DFT results

When the Si–O bond-breaking step in the wet etching of SiO$_2$ (modeled by the SiF$_3$-OSiH$_3$ cluster) by aqueous HO$_2$⁻ with retention of the etchant's O–O bond (explicit solvation by 3 further H2O, 1 mol dm⁻³ etchant, associative mechanism as an alternative to the lowest route found) is calculated with LC-ωPBE-D3(BJ)/SMD//B3LYP-D4 (remark: this method missed its lab check; rough, as a constrained structure stands in for a saddle), the activation free energy at 25 °C (largest rise from the reactants or any earlier minimum) is 59.6 kJ mol⁻¹.
When the gas-phase electron-impact dissociative ionization TeO(OH) + e⁻ → OH⁺ + TeO + 2e⁻ is calculated with PBE0-D3(BJ)//ωB97X-D3(BJ) (remark: not checked against measurements), the 0 K thermochemical limit for the reaction is 15.63 eV.
When a Ga atom (bonded to 4 O; 2.91 Å from the defect) at interstitial H (charge +1; as a hydroxyl; nearest metals Ga at 2.5 Å, In at 2.6 Å, Zn at 2.7 Å, Ga at 2.9 Å and Ga at 3.3 Å) in amorphous indium gallium zinc oxide with an atomic ratio of In:Ga:Zn = 1:3:2 is calculated with LAK on r2SCAN geometries (remark: such values missed their lab check; a learned potential made the glass), the ⁷¹Ga NMR quadrupolar coupling parameter C_Q is 10.8 MHz.
We ran ωB97M-V/SMD//B3LYP-D4 on the aqueous cleavage of the Si-O bond of SiF3-OSO2OH (a cluster model of SiO2 in sulfuric acid) by acid hydrolysis with H3O⁺ (microsolvated by 3 extra waters, 1 mol/L etchant, associative route) (remark: this method missed its lab check; a lower path may exist; probably too high, as the hydronium must stay beside the bond) and found that its gas-phase electronic term ΔE‡_gas of the Gibbs energy of activation at 25 °C is 84.1 kJ mol⁻¹, its continuum solvation contribution to ΔG‡ at 25 °C is -36.8 kJ mol⁻¹, its ΔZPE term of the free-energy barrier ΔG‡ at 25 °C is -17.1 kJ mol⁻¹, its thermal contribution to the activation enthalpy (excluding zero-point energy) at 25 °C is 2.5 kJ mol⁻¹ and its activation entropy term −TΔS‡ at 25 °C is -7.9 kJ mol⁻¹.